{"compound": "gas-phase reaction TePhCl → TeCl + Ph", "method": "CCSD(T)//PBE0-D3(BJ)", "remark": "not checked against measurements; spin-orbit coupling is treated only roughly", "BDE at 298 K [kJ mol⁻¹]": 267.4}
{"compound": "N2 on Si-terminated tetragonal MoSi2(112) with 16.9 preadsorbed Si atoms/nm²", "system": "surface cell area 1.24 nm²", "method": "RPBE//rev-vdW-DF2", "remark": "the same calculation in rev-vdW-DF2 missed its lab check on clean surfaces; the surface itself rearranges; the layer rearranges into a lower form than its reference; the layer has a lower arrangement that the search missed", "E_ads (negative if bound) [eV]": 0.07, "adsorption energy difference from the bare surface (positive if weaker) [eV]": 0.01}
{"compound": "reaction of TiF4 with CH3OH to form Ti(CH3O)F3 and HF in the gas phase", "method": "r²SCAN-D4//ωB97X-D3(BJ)", "remark": "the same calculation in ωB97M-V missed its lab check on transition metals' reaction enthalpies", "enthalpy of reaction at 298 K [kJ mol⁻¹]": 22.5}
{"compound": "SiHI2/NiSi(111) adsorption system (Ni/Si-terminated, precovered with 2.6 Si atoms nm⁻²)", "system": "surface cell area 1.16 nm²", "method": "RPBE//rev-vdW-DF2", "remark": "the same calculation in rev-vdW-DF2 missed its lab check on clean surfaces", "reaction energy to form it from the gases HI, SiH4 and H2 [eV]": -1.54}
{"compound": "a 5-atom Co cluster on Al(111)", "method": "r²SCAN+rVV10", "remark": "this method missed its lab check; reactions weren't searched for, so a lower one may exist", "energy of the surface-bond-breaking configuration relative to the lowest-energy intact configuration [eV]": -1.73}
{"compound": "amorphous SiO2 with 4.1 OH/nm²", "system": "reaction [C6H5O3P]H* + MoCl5 → [C6H5O3P]MoCl4* + HCl at a full inhibitor layer of phenylphosphonic acid (bound by PhPO3H2 + OH* → PC6H6O3* + H2O; 3.4 per nm²), less one molecule per cell,, 1.45 nm² slab cell, gas phase at 10 Pa", "method": "transition-state theory on r²SCAN+rVV10", "remark": "not checked against measurements; from a constrained structure, not a true saddle; one patch of a glass that a learned potential made; the products lie above the transition state; the slab has a lower form; with estimated vibrations", "Arrhenius activation energy at 400 °C, relative to the adsorbed state [eV]": 1.53, "log10(A / s⁻¹) for the reaction from the adsorbed state at 400 °C": 13.2, "base-10 logarithm of the unimolecular rate constant from the adsorbed state in s⁻¹ at 400 °C": 1.8, "log10 of the reaction probability at 400 °C": -5.0}
{"compound": "Zr4Al3", "space_group": "P6/mmm", "system": "Zr on Al's site paired with interstitial Al, lowest such form found", "method": "RPBE + dilute-defect thermodynamics with r²SCAN vibrations", "remark": "not checked against measurements", "log10 of the equilibrium defect concentration per lattice site at 400 °C in the stoichiometric crystal": -30.3, "log10 of the equilibrium defect concentration per lattice site at 400 °C with 0.2 at.% excess Al": -33.3, "log10 of the equilibrium defect concentration per lattice site at 400 °C with 0.2 at.% excess Zr": -27.3}
{"compound": "amorphous Al2O3 with 7.2 OH/nm²", "system": "reaction O-H* + Mo(NtBu)2(NMe2)2 → O-Mo(NtBu)(NHtBu)(NMe2)2* (Mo(NtBu)2(NMe2)2 = bis(tert-butylimido)bis(dimethylamido)molybdenum), 2.22 nm² supercell", "method": "ωB97M-V//r²SCAN+rVV10", "remark": "r2SCAN+rVV10 missed its lab check on barriers; a lower path may exist; a proton moves first, over the path's highest saddle; one patch of a glass that a learned potential made; the slab has a lower form", "transition-state energy (relative to the separated reactants, after a proton's move) [eV]": -1.72, "transition-state energy of a proton's move on adsorption (relative to the separated reactants) [eV]": -1.56}
{"compound": "β-Si3N4", "space_group": "P63/m", "system": "interstitial Ti, charge 0, spin 1, about Ci symmetry, nucleus: Si with 4 N at 1.73 to 1.74 Å, 3.47 Å from the atom with the most spin, mean of 2 alike, the lower in isotropic coupling's size of 2 such", "method": "HSE06", "remark": "this charge is never the stable one; the isotropic part lacks core polarization", "Fermi-contact hyperfine coupling a for silicon-29 [MHz]": -2.28, "axial component b of the ²⁹Si hyperfine tensor (A∥ = a + 2b) [MHz]": 0.54}
{"compound": "porous low-k organosilicate glass (SiCOH) with two methyl groups per three Si atoms (simulated as Si27C18O45H54)", "system": "one CH4 molecule, at one cell's lowest site, centred 2.9 Å from the nearest atom of the undisturbed glass, closest contacts H to H 2.53 Å and H to H 2.57 Å, at rest", "method": "r²SCAN+rVV10", "remark": "the glass is a bond-switching model", "highest harmonic vibrational wavenumber of the guest in the rigid glass [cm-1]": 3130, "rigid-host harmonic frequency ω of guest mode 2 (in descending order of frequency) [cm-1]": 3130, "harmonic vibrational frequency of the guest's 3rd highest mode with the glass atoms frozen [cm-1]": 3120, "guest harm. vib. freq. (4th highest, glass fixed) [cm-1]": 3000, "guest harm. vib. freq. (5th highest, glass fixed) [cm-1]": 1550, "guest harm. vib. freq. (6th highest, glass fixed) [cm-1]": 1550}
{"compound": "perovskite-phase SrZrO3", "system": "single-domain P-1 film, (110) orientation, biaxial strain of 0%, a ≤ b in pseudocubic notation, fixed cell at 0 K", "method": "PBEsol", "remark": "not checked against measurements", "avg. static dielectric constant κ": 37.3, "static out-of-plane permittivity": 38.2, "zero-frequency relative permittivity along a": 40.0, "static permittivity εb": 36.0, "total (ionic + electronic) dielectric constant in the c direction": 35.8}
{"compound": "chd adsorbed on Si-terminated Mo5Si3(110)", "system": "chd: 1,3-cyclohexadiene", "method": "rev-vdW-DF2", "remark": "this method missed its lab check on binding energies", "Gibbs adsorption energy within the harmonic approximation at 200 °C and 10 Pa [eV]": -0.41, "Gibbs adsorption energy within the harmonic approximation at 300 °C and 10 Pa [eV]": -0.12, "Gibbs adsorption energy within the harmonic approximation at 400 °C and 10 Pa [eV]": 0.17}
{"compound": "Cp adsorbed on Ru/Si-terminated CsCl-type RuSi(110)", "method": "RPBE//rev-vdW-DF2", "remark": "the same calculation in rev-vdW-DF2 missed its lab check", "formation energy ΔEf with respect to gaseous CH4 and H2 [eV]": 6.88}
{"compound": "interstitial O near the a-HfO2/a-InGaZnO4 interface", "system": "a-HfO2 side, 3.9 Å from interface 1, nearest neighbors 3 Hf and 1 O (q = +2), 3 Hf (q = -2)", "method": "HSE06", "remark": "one site in one model; a metastable level; the glass itself may hold the carrier; includes a wider rearrangement of the stack; the defect moves or rebonds away from this site; not converged with the cell's size; its depth differs with its charge; this method missed its lab check; includes rebonding", "ΔQ (-1/-2) [amu^½ Å]": 44.5}
{"compound": "clean NiAl(110) surface", "system": "C atom (bonded to O and 2 C, and to Ni of the surface; one of 2 alike) of intact adsorbed hexafluoroacetylacetone (enol), 1.08 nm⁻² coverage", "method": "r²SCAN+rVV10", "length of the C–O bond [Å]": 1.48, "minimum C–C bond length [Å]": 1.48, "d_max(C–C) [Å]": 1.52, "d(C–Ni_surf) [Å]": 2.01, "height z (z = 0 at the top heavy atom of the adsorbate-free surface) [Å]": 1.8}
{"compound": "gas-phase ion-pair formation e⁻ + Ru(allyl)(CO)2 → Ru(allyl)(CO)⁻ + CO⁺ + e⁻", "method": "r²SCAN-D4//ωB97X-D3(BJ)", "remark": "not checked against measurements; a ground state's spin is unsure", "Eth (thermochemical, 0 K) [eV]": 15.06}
{"compound": "TiN", "space_group": "Fm-3m", "system": "step along [010] on the (100) surface, unreconstructed, one layer high, from the vicinal (201) surface with terraces 4.2 Å wide, for the N atom with 4 neighbours within 2.53 Å", "method": "PBEsol", "atomic shift from the bulk-truncated position perpendicular to the vicinal plane (positive toward the vacuum) [Å]": 0.02, "average bond length change relative to bulk [%]": -0.8}
{"compound": "low-density a-InGaZnO4 model with ρ = 5.24 g·cm⁻³", "system": "Ga atom (bonded to 4 O; 3.22 Å from the defect) at an O vacancy (charge 0; the missing O was bonded to 2 In and 1 Zn; nearest metals In at 1.6 Å, In at 1.7 Å, Zn at 2.2 Å, Ga at 3.2 Å and Zn at 3.3 Å)", "method": "r²SCAN", "remark": "such values missed their lab check; a learned potential made the glass", "C_Q (e²qQ/h) of ⁷¹Ga [MHz]": 26.0, "asymmetry parameter η of the electric field gradient tensor": 0.56}
{"compound": "amorphous phase of In-Ga-Zn-O with 1:4:1 cation stoichiometry", "system": "Ga atom (neighbours O at 1.90, 1.90 and 1.91 Å; H at 1.56 Å; nearest metal Ga at 2.92 Å; 1.56 Å from the defect) at an O vacancy holding one H (charge -1; as H on metal; the missing O was bonded to 1 In and 2 Ga; nearest metals Ga at 1.4 Å, In at 1.9 Å, Ga at 2.1 Å, In at 3.4 Å and Ga at 3.5 Å)", "method": "HSE06 on r²SCAN geometries", "remark": "such values missed their lab check; a learned potential made the glass; metals trap two of the electrons, and in HSE06 such forms are almost never as stable as charge +1", "C_Q (e²qQ/h) of ⁷¹Ga [MHz]": 39.6, "asymmetry parameter η of the electric field gradient tensor": 0.55}
{"compound": "NH3 on rutile TiO2(110) with a fluorinated surface of 5.2 terminal and 5.2 bridging F per nm²", "system": "coverage 0.87 × 10¹⁴ cm⁻², molecular state", "method": "RPBE-D3//r²SCAN+rVV10", "remark": "not checked against measurements; depends on the slab's thickness; the surface is metastable, as it has a lower form", "adsorption energy E_ads (negative = exothermic) [eV]": -0.65}
{"compound": "amorphous phase of In-Ga-Zn-O with 2:1:2 cation stoichiometry", "system": "O atom (neighbours Zn at 1.97 Å (which has 4 O), In at 2.13 Å (6 O), Zn at 2.13 Å (4 O), In at 2.15 Å (5 O); 2.89 Å from the defect) at an O vacancy (charge +2; the missing O was bonded to 2 Ga and 1 Zn; nearest metals Zn at 2.1 Å, Ga at 2.3 Å, Ga at 2.8 Å, Zn at 3.1 Å and In at 3.1 Å), broadened by 1 eV, energy scale aligned to the experimental peak of ZnO", "method": "r²SCAN with a full core hole", "remark": "not checked against measurements; a learned potential made the glass", "O K-edge XAS peak cross-section (1st of 2 peaks) [Mb]": 1.00, "O K-edge XAS intensity at the top of peak 2 of 2 (as a cross section) [Mb]": 0.84}
{"compound": "Ru(CH2CHCH2)2(cod) adsorbed on Ru(0001)", "system": "cod: 1,5-cyclooctadiene", "method": "rev-vdW-DF2", "minimum bond length from adsorbed-species carbon to surface ruthenium [Å]": 2.29, "minimum bond length from adsorbed-species hydrogen to surface ruthenium [Å]": 1.98, "C–H bond length in the adsorbate [Å]": 1.14, "maximum Ru-C bond length within the adsorbate [Å]": 2.33, "longest C-C bond length in the adsorbate [Å]": 1.54}
{"compound": "gas-phase dissociation Bi(NMe2)2⁺ → Bi(NMe2) + NMe2⁺", "method": "ωB97M-V//ωB97X-D3(BJ)", "remark": "not checked against measurements; a ground state's spin is unsure; the ion is taken intact, though it has a lower isomer", "energy of dissociation at 0 K [eV]": 4.04}
{"compound": "gas-phase reaction InCl3(PH3) → InCl3 + PH3", "method": "a collision-limit estimate on ωB97M(2)//PBE0-D3(BJ)", "remark": "not checked against measurements", "maximum possible log10 k∞ at 200 °C, k∞ in s⁻¹": 9.3, "maximum possible log10 k∞ at 300 °C, k∞ in s⁻¹": 10.7, "maximum possible log10 k∞ at 400 °C, k∞ in s⁻¹": 11.6}
{"compound": "carbon at the Mo(110)//bcc Ta(110) coincidence interphase boundary", "system": "interfacial solute density of one atom per 0.63 nm², 9:8 surface cells in coincidence at 19.5°, tantalum layer strained by 1.1% and 1.1%", "method": "r²SCAN", "remark": "this method missed its lab check; an idealized interface, with no sites tried inside the Ta; an atom of the conductor has entered the other material", "solute-induced change in the work of separation per solute atom in the Rice-Wang model, solute on the Ta side after fracture (negative = embrittling) [eV]": -1.49, "change in work of separation per unit area (solute on the Ta fracture surface) [J/m^2]": -0.38}
{"compound": "elemental tantalum", "space_group": "Im-3m, #229", "system": "carbon diffusing interstitially, highest saddle point along the three-dimensional migration path, C with 4 Ta in its first coordination shell", "method": "r²SCAN", "lower local-mode energy ħω_⊥ of carbon transverse to the path (frozen host) [meV]": 82, "higher vibrational energy ħω of C perpendicular to the migration path (host atoms fixed) [meV]": 82}
{"compound": "shorted MIM capacitor with a wurtzite Al0.67Sc0.33N(0001) dielectric and Al(111) electrodes", "system": "8 cation planes thick, ordered alloy with zigzag chains of the rarer cation, fcc Al strained to fit the film, abrupt single-domain model, with 1/3 N removed for each outermost cation at its top interface, polarized toward the top interface", "method": "TASK on r²SCAN+rVV10 geometries", "remark": "the same calculation in HSE06 missed its lab check; an electrode reconstructed", "n-type SBH (polarization away from the interface) [eV]": 1.17, "EC − EF at the interface that the polarisation points towards [eV]": 0.83, "hole injection barrier at the electrode from which the polarization points away [eV]": 2.69, "hole SBH at the interface on the head side of the polarization vector [eV]": 3.04}
{"compound": "gas-phase dissociative ionization e⁻ + GaCpMe → GaCp + CH3⁺ + 2 e⁻", "method": "r²SCAN-D4//ωB97X-D3(BJ)", "remark": "not checked against measurements", "Eth (thermochemical, 0 K) [eV]": 10.43}
{"compound": "H-terminated Si(100)-(2×1), one H per surface dimer atom", "system": "reaction Si-H* + Ge2H6 → Si-GeH3* + GeH4, 1.18 nm² supercell", "method": "optB88-vdW//r²SCAN+rVV10", "remark": "not checked against measurements", "reaction energy (from the separated reactants to the separated products, with the product in its lowest form found) [eV]": -0.19}
{"compound": "dissociative attachment process e + OsO2Cl → O⁻ + OsOCl in the gas phase", "method": "r²SCAN-D4//ωB97X-D3(BJ)", "remark": "not checked against measurements; includes a large, rough spin-orbit shift", "Eth (thermochemical, 0 K) [eV]": 4.88}
{"compound": "amorphous In-Ga-Zn oxide (In:Ga:Zn = 2:3:1)", "system": "In atom (bonded to 5 O and 1 H; to 5 O without the defect; 1.99 Å from the defect) at interstitial H (charge -1; as H on metal; nearest metals Ga at 1.8 Å, In at 2.0 Å, Ga at 2.8 Å, Ga at 3.0 Å and Ga at 3.2 Å)", "method": "HSE06 on r²SCAN geometries", "remark": "such values missed their lab check, which had only other elements; a learned potential made the glass; usually not the lowest form at this charge", "¹¹⁵In nuclear quadrupole coupling constant (C_Q) [MHz]": 250}
{"compound": "clean (110) face of InP", "system": "reaction As2(g) → As2* (adsorption of a growth species), 1.47 nm² surface cell", "method": "RPBE//r²SCAN+rVV10", "remark": "not checked against measurements", "Ead (< 0 for a bound adsorbate) [eV]": -0.55}